SiBiP [P3m1] by r2SCAN+rVV10 -> EFG tensor eigenvalue Vzz for Si -0.48 ×10²¹ V/m², Si quadrupolar asymmetry parameter ηQ 0.02, EFG tensor eigenvalue Vzz for Bi -33.5 ×10²¹ V/m², Bi quadrupolar asymmetry parameter ηQ 0.00, absolute value of eQV_zz/h at the bismuth nucleus 342 MHz, highest Bi NQR frequency 57.0 MHz
Mg2CuAg [P4/mmm] by r2SCAN meta-GGA -> avg. Im ε_inter for λ from 800 to 2500 nm 14
Sc2Pt3In2 [C2/m] by r2SCAN meta-GGA -> DOS(EF) 0.48 per eV per atom
Ca4AsNTe [Cmcm] by r2SCAN+rVV10 shifted to the HSE06 gap -> calculated absorption edge offset above Eg 0.36 eV, photon energy hν at the 10 per micron onset of direct absorption 2.76 eV, α_direct at λ = 589 nm 1.9 per μm, theoretical maximum power conversion efficiency of a 0.5 μm thick solar cell from direct absorption 18.4 %
SnNS [P2_1/c], 119Sn nuclear gamma resonance (NGR) spectrum by r2SCAN+rVV10 -> tin isomer shift referenced to SnO2 or CaSnO3 3.47 mm/s, quadrupole splitting (QS) at the Sn site 1.59 mm/s, EFG tensor eigenvalue Vzz for Sn -19.1 ×10²¹ V/m², Sn quadrupolar asymmetry parameter ηQ 0.01
Bi5V2O12 [C2] by HSE06 hybrid DFT -> calculated band gap 2.57 eV
Cs5Au4Br [Immm] by r2SCAN meta-GGA -> energy above the convex hull 53 meV atom⁻¹, cohesive energy 2.49 eV atom⁻¹, D_calc 5.27 g/cm3, DFT+SOC formation energy -0.594 eV atom⁻¹
La6SbS4 [Cmcm] by r2SCAN+rVV10 -> La 5d electron count per atom (filled states) 2.1, occupied La 5d band centre relative to EF -2.71 eV, La 4f electron count per atom (filled states) 0.2, occupied La 4f band centre relative to EF -2.27 eV, Sb 5s electron count per atom (filled states) 1.5, occupied Sb 5s band centre relative to EF -9.36 eV
Ba5As2O2 [Ima2] by r2SCAN+rVV10 -> energy above the convex hull 21 meV atom⁻¹, cohesive energy 4.56 eV atom⁻¹, D_calc 5.05 g/cm3
HfZr2Sn [P4/mmm] by r2SCAN meta-GGA -> DOS(EF) 0.89 per eV per atom
VFeRh2 [I4/mmm] by r2SCAN meta-GGA -> ε2^inter(3 eV) 23, ε2^inter(5 eV) 7.7
SrCa8Pd6 [R-3] by r2SCAN meta-GGA -> absolute value of eQV_zz/h at the palladium nucleus 34.4 MHz, highest Pd NQR frequency 10.1 MHz
PdCu6Ge2 [Immm] by r2SCAN meta-GGA -> distance between nearest copper atoms 2.40 Å, Cu–Ge nearest-neighbor distance 2.42 Å, Pd–Cu nearest-neighbor distance 2.58 Å
Na9CeSi4S12 [C2] by r2SCAN meta-GGA -> calculated band gap 1.16 eV
MnNi9Ga2 [P4/mmm] by r2SCAN meta-GGA -> volume 11.1 Å3/atom
Cs2LaTa6O3Br15 [P-31c] by r2SCAN+rVV10 -> energy offset between the first and second valence bands 0.00 eV